Q: What does PBEsol give for substitutional As on the Bi site (As(Bi)) in Bi₂Se₃O₁₀ (C2/c) (1-in-4 replacement)?
A: The computed widest gap near the Fermi level is 3.422 eV and the computed gap between filled and empty levels is 3.422 eV.

Task: estimate the optB88-vdW result for substitutional Li on the Pt site (Li(Pt)) (next to 11 Pt and 1 Ti) in TiPt₈ (I4/mmm) (doped with 4.17% lithium).
Answer: density of states within about 0.4 eV of the Fermi level 0.761 states/eV per atom

Task: estimate the PBEsol result for a (101)-oriented surface of Fe₈N (I4/mmm) (16.5-Å-thick slab).
Answer: surface energy 2.78 J/m2

Q: What does HSE06 give for substitutional Cr on the Al site (Cr(Al)) in cubic double perovskite Sr₂AlTaO₆ (1-in-4 replacement) (remark: doubtful: it includes the strain energy of another functional's geometry)?
A: The substitution energy is 2.03 eV.

Task: estimate the LDA result for HfV₃N₄ (Pm-3m) (remark: doubtful: it includes the strain energy of another functional's geometry).
Answer: energy of mixing from HfN and VN in the Fm-3m structure 83.27 meV/atom

Task: estimate the r2SCAN result for a neutral Mg-on-In antisite (Mg(In)) in SrMg₅In₂ (Immm) (supercell of 24 atoms).
Answer: density of states within about 0.4 eV of the Fermi level 0.379 states/eV per atom

Q: What does r²SCAN+rVV10 give for ZrPdIn₂ (Cmcm)?
A: The volume is 20.0 Å³/atom.

Q: What does OFR2 give for substitutional Sb on the Bi site (Sb(Bi)) in BaBi₃ (Pm-3m) (1-in-24 replacement) (remark: doubtful: it includes the strain energy of another functional's geometry)?
A: The substitution energy is 0.05 eV.